Relaxed structures from a DFT study of interstitial O near the interface of SiO2 on Si(111)

They can include metastable forms and reference structures, such as a clean host or a free molecule. Learned potentials proposed many of the starting structures, and made any amorphous part.

A periodic cell (H6O86Si182, charge -2), relaxed in r2SCAN:
274
Lattice="11.5491 0 0 0 13.3358 0 -0.2515 0.7446 30.4363" pbc="T T T"
Si 9.511 3.635 0.572
Si 7.603 0.205 0.672
Si 11.415 0.291 0.702
Si 0.007 6.916 0.738
Si 3.731 6.94 0.742
Si 1.821 10.289 0.723
Si 5.581 10.349 0.693
Si 9.557 10.27 0.679
Si 3.755 0.398 0.802
Si 1.923 3.463 0.753
Si 5.641 3.61 0.825
Si 7.587 6.87 0.846
Si 7.617 2.472 1.4
Si 11.427 2.517 1.447
Si 7.561 9.181 1.356
Si 1.824 12.531 1.449
Si 1.87 5.73 1.492
Si 9.582 5.822 1.479
Si 11.463 9.149 1.496
Si 3.725 9.165 1.516
Si 5.653 12.535 1.513
Si 9.527 12.477 1.499
Si 5.636 5.827 1.588
Si 3.789 2.512 1.764
Si 7.625 2.482 3.792
Si 11.45 2.503 3.827
Si 9.566 5.816 3.838
Si 7.596 9.17 3.76
Si 11.457 9.151 3.849
Si 1.828 12.507 3.823
Si 1.853 5.785 3.856
Si 5.667 5.831 3.92
Si 3.753 9.162 3.865
Si 5.674 12.508 3.867
Si 9.534 12.488 3.85
Si 3.771 2.498 4.053
Si 9.537 1.379 4.617
Si 7.628 4.706 4.601
Si 11.471 4.705 4.647
Si 1.833 8.023 4.614
Si 5.693 8.068 4.631
Si 9.516 8.051 4.597
Si 3.747 11.391 4.635
Si 7.605 11.372 4.607
Si 11.464 11.378 4.62
Si 1.806 1.37 4.663
Si 5.726 1.376 4.675
Si 3.763 4.729 4.73
Si 1.824 1.363 7.019
Si 5.72 1.369 7.019
Si 9.545 1.377 6.981
Si 7.635 4.713 6.963
Si 11.477 4.708 6.997
Si 1.845 8.03 6.971
Si 9.536 8.044 6.97
Si 5.705 8.059 6.989
Si 3.764 11.382 6.996
Si 7.623 11.367 6.969
Si 11.467 11.375 6.978
Si 3.774 4.721 7.056
Si 1.837 10.251 7.749
Si 7.637 0.244 7.771
Si 11.451 0.248 7.787
Si 3.775 0.267 7.78
Si 1.844 3.591 7.781
Si 5.723 3.601 7.76
Si 9.55 3.599 7.755
Si 3.779 6.948 7.776
Si 7.62 6.931 7.77
Si 11.469 6.935 7.759
Si 5.7 10.276 7.768
Si 9.547 10.262 7.763
Si 3.792 0.263 10.146
Si 1.863 3.588 10.126
Si 5.747 3.595 10.103
Si 9.565 3.599 10.105
Si -0.054 6.928 10.122
Si 3.793 6.928 10.123
Si 7.636 6.928 10.139
Si 1.848 10.24 10.101
Si 5.723 10.265 10.123
Si 9.567 10.261 10.129
Si 7.643 13.574 10.123
Si 11.463 13.576 10.145
Si -0.071 2.477 10.881
Si 3.818 2.512 10.874
Si 7.662 2.461 10.879
Si 1.876 5.806 10.899
Si 5.708 5.8 10.906
Si 9.573 5.821 10.895
Si -0.07 9.137 10.929
Si 3.789 9.152 10.867
Si 7.649 9.156 10.917
Si 1.859 12.456 10.871
Si 5.722 12.474 10.923
Si 9.542 12.469 10.951
Si -0.054 2.48 13.224
Si 3.84 2.536 13.22
Si 7.685 2.457 13.227
Si 9.592 5.821 13.249
Si 3.796 9.146 13.204
Si 1.86 12.439 13.217
Si 1.898 5.797 13.26
Si 5.706 5.782 13.269
Si -0.07 9.127 13.304
Si 7.665 9.156 13.284
Si 5.727 12.469 13.289
Si 9.526 12.478 13.325
Si 1.917 1.363 13.83
Si 5.72 8.027 13.944
Si 5.739 1.386 13.988
Si -0.035 4.693 14.015
Si 7.672 4.68 13.96
Si 1.899 8.02 14.007
Si 3.79 11.342 14.024
Si -0.086 11.369 14.043
Si 9.601 1.379 14.096
Si 9.551 8.01 14.13
Si 3.792 4.715 14.178
Si 7.618 11.343 14.179
Si 1.984 1.37 16.114
Si 5.728 1.354 16.323
Si 7.661 4.593 16.281
Si 1.964 8.027 16.349
Si 5.687 8.043 16.259
Si -0.008 4.703 16.365
Si 3.778 11.319 16.378
Si -0.079 11.428 16.397
Si 9.641 1.407 16.486
Si 9.756 8.094 16.513
Si 3.8 4.729 16.63
Si 7.6 11.322 16.603
Si 3.822 13.557 17.031
Si 0.126 13.666 17.046
Si 1.839 3.467 17.144
Si 1.803 10.243 17.074
Si 7.642 13.636 17.143
Si 5.778 3.54 17.174
Si 9.623 3.667 17.241
Si 0.107 6.918 17.156
Si 7.218 6.645 17.281
Si 3.869 7.051 17.302
Si 5.603 10.144 17.286
Si 9.612 10.283 17.307
O 8.63 7.415 17.526
H 3.795 13.609 18.513
O 0.576 0.467 18.645
O 1.542 3.018 18.732
O 1.609 10.184 18.709
O 7.443 0.543 18.771
O 6.084 3.673 18.812
O 6.554 6.301 18.753
O 9.732 3.85 18.895
O 4.054 7.467 18.925
O 5.268 9.838 18.906
O 9.635 10.046 18.967
Si 1.211 1.656 19.541
Si 0.176 6.75 19.49
Si 6.436 4.988 19.7
H 1.161 5.724 19.914
Si 4.536 8.726 19.858
O 10.242 6.237 20.009
O 7.939 11.684 20.093
Si 8.033 13.293 20.133
Si 9.487 4.797 20.196
O 0.707 8.151 20.23
Si 1.62 9.518 20.16
O 2.552 1.129 20.276
O 9.563 13.756 20.319
O 7.883 4.872 20.418
Si 8.901 10.411 20.359
O 3.16 9.229 20.57
O 0.128 1.925 20.71
O 5.213 5.133 20.763
O 7.986 9.239 20.992
O 5.534 8.454 21.132
O 1.06 10.603 21.205
O 7.219 0.524 21.378
Si 10.652 0.888 21.409
O 10.076 4.162 21.547
O 9.997 10.767 21.479
O 4.778 1.449 21.552
Si 3.178 1.511 21.703
H 1.343 7.277 21.88
O -0.111 12.907 21.915
Si 6.732 9.131 22.015
Si -0.138 11.294 22.021
O 2.715 3.004 22.146
Si 6.043 0.895 22.375
Si 5.125 5.422 22.351
O 9.993 1.752 22.619
O 6.336 10.59 22.605
O 6.588 6.02 22.671
O 1.255 6.782 22.701
O 3.897 6.409 22.776
O 2.666 13.81 22.849
Si 10.402 3.316 22.869
O 0.4 3.372 23.238
O 5.041 4.075 23.244
O 5.584 12.96 23.23
O 6.608 1.997 23.398
O 7.139 8.345 23.391
Si 1.961 3.398 23.536
Si 2.497 6.347 23.628
O 0.005 10.871 23.559
Si 6.05 11.563 23.86
Si 7.018 6.845 23.979
O 2.355 4.824 24.116
Si 5.985 3.217 24.23
O 9.671 3.943 24.151
Si 2.283 0.725 24.412
O 8.415 6.282 24.597
O 2.364 2.315 24.669
O 0.76 13.626 24.673
O 4.822 11.058 24.775
O 7.329 11.781 24.844
O 7.212 4.027 24.859
O 2.299 10.898 24.927
H 9.869 13.1 24.854
O 5.795 6.617 25.042
O 2.382 7.174 25.024
Si 0.717 10.604 24.971
Si 8.639 4.734 25.078
O 0.572 9.054 25.326
O 3.322 13.257 25.351
O 5.069 2.721 25.459
Si 3.552 11.667 25.57
Si 11.11 13.088 25.626
Si 1.459 7.954 26.098
O 0.021 11.582 26.055
Si 7.522 12.005 26.445
O 9.096 4.672 26.626
Si 5.723 6.268 26.631
O 7.467 13.573 26.834
O 10.925 0.669 26.93
O 8.929 11.338 26.897
Si 5.082 3.232 26.995
O 5.764 4.703 27.022
O 0.332 7.147 26.964
O 7.043 7.008 27.15
O 2.465 8.607 27.193
O 6.35 11.261 27.239
O 3.757 11.438 27.159
O 4.358 6.814 27.262
O 3.608 3.314 27.613
O 8.48 2.421 27.786
O 10.925 3.173 27.826
O 10.612 9.395 27.787
O 1.543 1.769 27.921
O 5.913 2.158 27.857
Si 9.408 3.725 27.907
Si 7.304 1.358 27.994
Si 3.752 8.091 28.029
O 4.891 9.232 28.032
Si 5.012 10.839 28.003
Si -0.056 1.67 28.053
O 9.46 7.069 28.104
Si 10.898 7.809 28.081
Si 9.289 10.293 28.084
O 8.047 9.251 28.202
Si 7.956 7.639 28.29
Si 2.657 2.631 28.718
O 9.184 4.448 29.338
O 11.054 1.075 29.485
O 0.008 7.644 29.535
O 3.366 7.682 29.527
O 9.433 11.114 29.46
O 5.063 11.375 29.511
O 7.37 14.041 29.462
O 3.482 1.57 29.628
O 1.946 3.811 29.587
O 7.246 7.255 29.668
H 1.578 10.997 29.665
H 5.219 4.38 29.779

A periodic cell (H6O86Si182, charge -2), relaxed in r2SCAN:
274
Lattice="11.5491 0 0 0 13.3358 0 -0.2515 0.7446 30.4363" pbc="T T T"
Si 9.537 3.637 0.564
Si 7.616 0.195 0.671
Si 11.418 0.294 0.701
Si 1.956 3.468 0.702
Si 1.838 10.298 0.732
Si 5.598 10.333 0.729
Si 9.565 10.257 0.685
Si 3.771 0.405 0.787
Si 5.667 3.626 0.808
Si 0.025 6.918 0.765
Si 3.751 6.953 0.777
Si 7.604 6.876 0.858
Si 7.638 2.477 1.379
Si 11.459 2.53 1.422
Si 7.577 9.182 1.39
Si 1.836 12.547 1.437
Si 1.891 5.729 1.496
Si 9.597 5.826 1.486
Si 11.48 9.159 1.506
Si 5.662 12.539 1.505
Si 9.539 12.475 1.5
Si 5.656 5.835 1.603
Si 3.733 9.175 1.551
Si 3.812 2.527 1.736
Si 7.642 2.519 3.773
Si 11.467 2.546 3.805
Si 9.576 5.85 3.843
Si 7.606 9.203 3.785
Si 1.837 12.55 3.81
Si 1.865 5.815 3.86
Si 5.68 5.864 3.933
Si 3.76 9.197 3.89
Si 11.467 9.189 3.858
Si 5.684 12.548 3.856
Si 9.543 12.525 3.853
Si 3.783 2.542 4.029
Si 1.819 1.418 4.64
Si 9.555 1.428 4.61
Si 7.641 4.739 4.603
Si 11.48 4.74 4.646
Si 1.839 8.055 4.624
Si 5.702 8.101 4.647
Si 9.529 8.086 4.605
Si 3.756 11.438 4.619
Si 7.611 11.416 4.607
Si 11.476 11.424 4.617
Si 5.741 1.423 4.651
Si 3.774 4.767 4.736
Si 1.828 1.44 6.994
Si 5.733 1.445 6.992
Si 9.554 1.461 6.981
Si 7.642 4.771 6.965
Si 11.48 4.767 6.997
Si 1.848 8.087 6.981
Si 5.709 8.116 7.002
Si 9.542 8.103 6.976
Si 7.624 11.438 6.967
Si 11.477 11.449 6.972
Si 3.768 11.459 6.969
Si 3.778 4.782 7.063
Si 3.783 0.353 7.735
Si 1.853 10.322 7.723
Si 5.693 10.347 7.749
Si 9.554 10.334 7.742
Si 7.644 0.324 7.758
Si 11.46 0.33 7.774
Si 1.847 3.659 7.79
Si 5.728 3.667 7.764
Si 9.553 3.684 7.791
Si 3.781 7.009 7.791
Si 7.629 6.986 7.774
Si 11.47 6.989 7.766
Si 7.643 0.348 10.11
Si -0.081 0.353 10.133
Si 3.795 0.382 10.087
Si 1.861 3.679 10.139
Si 5.747 3.684 10.11
Si -0.055 7.005 10.127
Si 3.791 7.009 10.142
Si 7.638 7.007 10.143
Si 1.868 10.339 10.067
Si 5.697 10.363 10.098
Si 9.567 10.356 10.098
Si 9.57 3.737 10.162
Si 7.628 9.25 10.841
Si 1.881 12.568 10.813
Si -0.076 2.586 10.914
Si 3.816 2.607 10.887
Si 7.667 2.569 10.899
Si 1.871 5.891 10.927
Si 5.71 5.886 10.929
Si -0.05 9.235 10.85
Si 3.782 9.239 10.884
Si 5.699 12.586 10.866
Si 9.546 12.572 10.914
Si 9.575 5.967 11.002
Si 1.908 12.594 13.144
Si 3.834 2.654 13.243
Si 3.782 9.237 13.233
Si -0.03 9.286 13.192
Si 7.624 9.301 13.175
Si 5.668 12.619 13.215
Si -0.076 2.624 13.265
Si 7.688 2.588 13.252
Si 1.885 5.899 13.296
Si 5.701 5.872 13.296
Si 9.526 12.585 13.276
Si 9.578 6.077 13.404
Si 1.907 1.492 13.838
Si 5.734 8.121 13.933
Si -0.016 11.521 13.894
Si 5.736 1.502 13.997
Si 7.686 4.817 14.014
Si 1.859 8.123 14.029
Si 3.781 11.447 14.022
Si 7.541 11.488 14.014
Si 9.588 1.472 14.098
Si -0.064 4.85 14.093
Si 3.781 4.813 14.223
Si 9.562 8.437 14.166
Si 1.928 1.377 16.121
Si 9.536 9.907 16.196
Si -0.11 11.357 16.209
Si 5.76 1.353 16.334
Si 7.682 4.679 16.339
Si 5.703 8.066 16.253
Si 1.895 8.047 16.389
Si 7.59 11.269 16.381
Si 3.749 11.37 16.394
Si 9.612 1.426 16.49
Si -0.045 4.803 16.456
Si 3.789 4.725 16.689
Si 0.054 13.6 16.999
Si 3.808 13.614 17.032
Si 1.763 10.265 17.076
Si 7.671 13.537 17.105
Si 1.784 3.471 17.191
Si 5.816 3.545 17.2
Si 5.612 10.174 17.232
Si 9.617 3.688 17.279
Si 3.849 7.077 17.291
Si 7.2 6.702 17.41
Si 0.1 6.97 17.437
Si 9.783 8.417 17.908
O 8.491 7.44 18.063
H 3.787 13.691 18.512
O 0.496 13.725 18.604
O 6.318 6.246 18.731
O 1.494 10.226 18.704
O 7.448 13.586 18.747
O 1.475 2.945 18.76
O 6.16 3.61 18.841
O 9.741 3.868 18.932
O 4.005 7.569 18.897
O 5.384 9.86 18.873
O 9.834 9.289 19.312
Si 1.119 1.563 19.532
Si 6.421 4.962 19.708
Si 0.409 6.682 19.723
Si 4.565 8.801 19.82
O 8.215 11.37 19.895
Si 8.046 12.971 20.096
Si 9.515 4.814 20.235
H 1.383 5.683 20.21
O 10.433 6.169 20.176
Si 1.655 9.567 20.163
O 2.439 0.997 20.279
O 0.837 8.167 20.31
O 7.908 5.03 20.355
O 9.47 13.647 20.411
O 3.232 9.427 20.49
Si 9.027 10.079 20.461
O 0.023 1.826 20.692
O 5.207 5.023 20.788
O 5.507 8.46 21.126
O 8 9.085 21.198
O 1.104 10.646 21.227
O 7.085 13.352 21.326
Si 10.576 0.809 21.46
O 4.738 1.209 21.454
O 9.946 4.077 21.595
O 10.046 10.618 21.577
Si 3.148 1.35 21.673
O -0.178 12.848 21.998
O 2.765 2.863 22.133
Si 6.665 9.075 22.097
Si -0.113 11.238 22.077
Si 6.01 0.69 22.295
Si 5.104 5.327 22.366
O 6.305 10.563 22.636
O 9.957 1.694 22.679
O 6.547 5.971 22.687
O 1.277 6.756 22.732
O 3.866 6.301 22.789
Si 10.398 3.255 22.888
O 2.646 13.68 22.853
O 0.424 3.282 23.125
H 0.694 7.439 23.067
O 6.625 1.904 23.169
O 5.048 3.979 23.255
O 5.53 12.92 23.352
Si 1.972 3.28 23.493
O 6.979 8.297 23.503
O 0.064 10.783 23.603
Si 2.492 6.245 23.672
Si 6.038 11.507 23.915
Si 6.947 6.77 24.019
Si 6.04 3.06 24.133
O 2.351 4.704 24.088
O 9.792 3.939 24.212
Si 2.277 0.618 24.416
O 2.343 2.212 24.649
O 8.361 6.204 24.598
O 0.76 13.514 24.699
O 7.289 3.851 24.752
O 4.844 10.968 24.853
O 7.344 11.721 24.863
H 9.88 12.972 24.884
Si 0.751 10.509 25.02
O 2.332 10.79 24.999
Si 8.645 4.658 25.065
O 5.744 6.501 25.085
O 2.4 7.039 25.087
O 0.614 8.938 25.32
O 5.168 2.529 25.388
O 3.317 13.172 25.372
Si 3.569 11.593 25.627
Si 11.116 12.982 25.66
Si 1.495 7.861 26.147
O 0.045 11.481 26.104
Si 7.555 11.963 26.457
O 9.046 4.625 26.628
Si 5.72 6.143 26.669
O 7.538 13.534 26.829
Si 5.095 3.084 26.915
O 8.96 11.287 26.895
O 10.928 13.925 26.946
O 5.77 4.559 26.957
O 0.356 7.08 27.013
O 7.055 6.865 27.181
O 2.515 8.533 27.206
O 3.777 11.391 27.217
O 6.381 11.258 27.282
O 4.388 6.701 27.364
O 3.607 3.196 27.504
O 5.893 2.036 27.836
O 8.45 2.403 27.832
O 10.905 3.122 27.781
O 10.624 9.337 27.786
O 1.528 1.729 27.934
Si 9.398 3.694 27.908
Si 7.313 1.297 28
Si -0.071 1.627 28.047
O 4.953 9.169 27.985
Si 5.05 10.781 28.024
O 9.473 7.013 28.125
Si 10.907 7.758 28.109
Si 3.807 8.036 28.053
O 8.049 9.181 28.123
Si 9.292 10.227 28.075
Si 7.961 7.574 28.284
Si 2.67 2.6 28.676
O 9.218 4.441 29.33
O 11.025 1.065 29.486
O 2 3.82 29.532
O 9.411 11.034 29.461
O 5.084 11.285 29.54
O 7.377 13.981 29.468
O 3.499 1.565 29.61
O 0.019 7.626 29.562
O 3.402 7.717 29.563
O 7.252 7.262 29.68
H 1.605 10.995 29.674
H 5.246 4.416 29.761

A periodic cell (H6O86Si182), relaxed in HSE06:
274
Lattice="11.5491 0 0 0 13.3358 0 -0.2515 0.7446 30.4363" pbc="T T T"
Si 9.539 3.617 0.569
Si 7.617 0.199 0.677
Si 11.442 0.28 0.709
Si 0.02 6.905 0.739
Si 3.751 6.926 0.738
Si 1.844 10.278 0.739
Si 5.595 10.338 0.69
Si 9.577 10.259 0.683
Si 3.775 0.388 0.813
Si 1.946 3.451 0.769
Si 5.67 3.597 0.842
Si 7.608 6.858 0.855
Si 7.644 2.462 1.411
Si 7.579 9.171 1.36
Si 11.45 2.503 1.459
Si 1.887 5.721 1.489
Si 9.602 5.804 1.484
Si 3.746 9.149 1.521
Si 11.483 9.138 1.501
Si 1.846 12.518 1.461
Si 5.671 12.522 1.517
Si 9.546 12.468 1.494
Si 5.655 5.816 1.59
Si 3.815 2.502 1.773
Si 7.645 2.471 3.797
Si 11.467 2.492 3.832
Si 9.582 5.802 3.839
Si 11.473 9.141 3.849
Si 7.612 9.16 3.759
Si 1.845 12.496 3.829
Si 9.55 12.479 3.845
Si 1.868 5.775 3.852
Si 5.682 5.821 3.919
Si 3.772 9.149 3.867
Si 5.69 12.496 3.868
Si 3.789 2.487 4.059
Si 9.552 1.368 4.623
Si 7.639 4.698 4.603
Si 1.846 8.014 4.617
Si 9.529 8.039 4.598
Si 5.709 8.058 4.637
Si 3.761 11.38 4.638
Si 7.62 11.363 4.61
Si 11.475 11.37 4.621
Si 1.821 1.362 4.669
Si 5.742 1.365 4.68
Si 3.774 4.722 4.731
Si 11.485 4.696 4.651
Si 1.833 1.358 7.021
Si 5.73 1.361 7.02
Si 9.553 1.369 6.982
Si 7.641 4.707 6.962
Si 11.484 4.703 6.998
Si 1.852 8.025 6.971
Si 9.543 8.037 6.969
Si 5.712 8.051 6.991
Si 3.772 11.375 6.995
Si 7.632 11.361 6.97
Si 11.473 11.37 6.975
Si 3.78 4.714 7.054
Si 7.644 0.239 7.777
Si 11.456 0.244 7.792
Si 3.781 0.262 7.785
Si 1.847 3.587 7.789
Si 5.726 3.595 7.764
Si 9.552 3.595 7.758
Si 3.782 6.942 7.781
Si 7.625 6.925 7.775
Si 11.473 6.93 7.766
Si 1.84 10.248 7.751
Si 5.705 10.269 7.773
Si 9.552 10.257 7.769
Si 3.786 0.264 10.148
Si 1.854 3.59 10.131
Si 5.737 3.595 10.105
Si 9.555 3.602 10.106
Si -0.063 6.93 10.126
Si 3.785 6.93 10.124
Si 7.627 6.929 10.141
Si 1.839 10.244 10.101
Si 5.714 10.265 10.126
Si 9.559 10.262 10.133
Si 7.638 13.576 10.125
Si 11.457 13.579 10.146
Si -0.086 2.481 10.885
Si 3.805 2.514 10.883
Si 7.65 2.464 10.888
Si 1.865 5.811 10.911
Si 5.695 5.803 10.914
Si 9.56 5.823 10.903
Si -0.079 9.142 10.938
Si 3.774 9.156 10.871
Si 7.638 9.157 10.923
Si 1.847 12.46 10.88
Si 5.712 12.478 10.928
Si 9.532 12.473 10.96
Si -0.077 2.485 13.223
Si 3.822 2.541 13.226
Si 7.666 2.464 13.233
Si 3.775 9.152 13.205
Si 1.845 12.445 13.222
Si 1.88 5.807 13.27
Si 5.686 5.788 13.273
Si 9.574 5.827 13.254
Si -0.084 9.137 13.309
Si 7.649 9.16 13.285
Si 5.713 12.478 13.289
Si 9.511 12.485 13.33
Si 1.894 1.373 13.832
Si 5.698 8.035 13.944
Si 5.717 1.393 14.002
Si -0.055 4.699 14.02
Si 7.65 4.688 13.964
Si 1.878 8.03 14.027
Si 3.776 11.352 14.021
Si 9.577 1.387 14.104
Si 9.535 8.021 14.135
Si -0.104 11.378 14.054
Si 3.769 4.721 14.188
Si 7.598 11.351 14.179
Si 1.959 1.381 16.114
Si 5.7 1.359 16.337
Si 7.629 4.593 16.28
Si 5.654 8.049 16.254
Si -0.031 4.711 16.363
Si 1.924 8.038 16.37
Si 3.753 11.327 16.367
Si -0.107 11.438 16.405
Si 9.612 1.416 16.49
Si 9.737 8.1 16.517
Si 3.772 4.738 16.634
Si 7.568 11.327 16.594
Si 3.789 13.56 17.023
Si 0.101 13.678 17.044
Si 1.813 3.473 17.149
Si 1.783 10.264 17.084
Si 7.617 13.636 17.145
Si 5.749 3.547 17.179
Si 9.598 3.68 17.238
Si 0.074 6.912 17.171
Si 7.185 6.648 17.27
Si 3.84 7.061 17.302
Si 5.572 10.149 17.282
Si 9.578 10.292 17.304
O 8.594 7.418 17.496
H 3.748 13.611 18.502
O 0.56 0.483 18.628
O 1.519 3.02 18.725
O 6.517 6.298 18.728
O 1.646 10.263 18.711
O 7.431 0.522 18.765
O 6.061 3.683 18.806
O 9.715 3.882 18.877
O 4.045 7.476 18.907
O 5.238 9.842 18.887
O 9.582 10.073 18.95
Si 1.198 1.658 19.542
Si 0.171 6.795 19.517
Si 6.418 4.997 19.696
H 1.198 5.812 19.928
Si 4.512 8.733 19.855
O 10.251 6.242 20.029
O 0.602 8.262 20.118
Si 1.602 9.547 20.148
O 7.928 11.696 20.131
Si 8.019 13.302 20.143
Si 9.476 4.814 20.192
O 2.544 1.132 20.26
O 9.547 13.769 20.309
O 7.873 4.901 20.387
Si 8.884 10.416 20.367
O 3.134 9.222 20.547
O 0.116 1.91 20.707
O 5.209 5.133 20.767
O 7.971 9.24 20.987
O 5.521 8.465 21.116
O 1.069 10.64 21.196
O 7.206 0.565 21.366
Si 10.631 0.884 21.409
O 10.037 4.154 21.538
O 10.006 10.735 21.465
O 4.76 1.428 21.556
Si 3.163 1.499 21.697
O -0.155 12.899 21.925
Si 6.722 9.117 22.012
Si -0.143 11.289 22.015
O 2.703 2.992 22.133
Si 6.027 0.884 22.378
Si 5.125 5.402 22.359
O 9.979 1.752 22.614
O 1.373 6.891 22.614
O 6.326 10.556 22.634
O 6.589 5.989 22.681
O 3.906 6.388 22.794
O 2.638 13.804 22.837
Si 10.384 3.313 22.856
H 0.617 7.345 22.987
O 0.383 3.388 23.198
O 5.041 4.053 23.24
O 5.591 12.928 23.206
O 6.577 1.966 23.426
O 7.153 8.312 23.367
Si 1.94 3.392 23.512
O 0.011 10.838 23.544
Si 2.509 6.35 23.633
Si 6.042 11.547 23.869
Si 7.026 6.826 23.976
O 9.671 3.939 24.147
O 2.33 4.822 24.081
Si 5.975 3.204 24.239
Si 2.261 0.72 24.399
O 2.324 2.31 24.648
O 8.417 6.26 24.605
O 0.748 13.601 24.674
O 4.812 11.064 24.789
O 7.212 4.003 24.863
O 7.316 11.774 24.86
H 9.852 13.116 24.89
O 5.811 6.62 25.048
O 2.362 7.15 25.041
Si 0.713 10.588 24.962
O 2.292 10.888 24.953
Si 8.636 4.71 25.081
O 0.578 9.028 25.301
O 3.306 13.259 25.336
O 5.054 2.74 25.476
Si 3.541 11.676 25.575
Si 11.107 13.07 25.635
O -0.004 11.552 26.039
Si 1.455 7.944 26.112
Si 7.511 11.995 26.456
O 9.101 4.637 26.628
Si 5.727 6.279 26.632
O 8.916 11.329 26.916
O 7.46 13.558 26.856
Si 5.097 3.248 27.006
O 5.771 4.72 27.035
O 0.321 7.144 26.971
O 10.97 13.967 26.959
O 7.034 7.027 27.168
O 2.449 8.594 27.213
O 3.754 11.464 27.168
O 4.359 6.826 27.255
O 6.346 11.251 27.256
O 3.635 3.327 27.653
O 8.511 2.389 27.811
O 10.947 3.149 27.822
O 10.607 9.386 27.793
O 1.573 1.768 27.939
O 5.941 2.179 27.859
Si 9.431 3.697 27.905
Si 7.312 1.354 28
Si 3.749 8.089 28.03
O 4.864 9.245 28.043
Si 4.999 10.847 28.004
Si -0.024 1.654 28.058
O 9.456 7.062 28.11
Si 10.889 7.803 28.084
Si 9.289 10.286 28.093
O 8.053 9.248 28.243
Si 7.959 7.638 28.301
Si 2.68 2.628 28.734
O 9.222 4.415 29.346
O 11.1 1.075 29.503
O -0.004 7.639 29.543
O 3.386 7.668 29.534
O 9.457 11.098 29.475
O 5.064 11.367 29.522
O 7.361 14.05 29.478
O 1.967 3.799 29.615
O 3.497 1.566 29.652
O 7.269 7.242 29.688
H 1.604 10.99 29.684
H 5.257 4.362 29.8
